Calculated properties

When a metal with a share of the trapped electrons at an O vacancy holding one H (charge -1; with two electrons trapped on metals) in InGaZnO4 quenched into the amorphous state at 3 K ps⁻¹ is calculated with LAK ΔSCF on r2SCAN geometries (remark: not checked against measurements; a learned potential made the glass; without the cell's charged background, about 0.2 eV higher per unit of positive charge; most sites may ionize in a larger cell; some sites include a lasting rearrangement of the glass; most sites are probably less stable than at charge +1), the avg. ΔBE(Ga 2p) (14 Ga sites, vs. mean Ga BE of the defect-free film) is -0.64 eV, the ΔE_B(Ga 2p) relative to the Ga average in the defect-free film (minimum of 14 Ga sites) is -1.01 eV and the highest Ga 2p core-level shift among 14 Ga sites, relative to the mean Ga 2p binding energy of the defect-free film is -0.37 eV.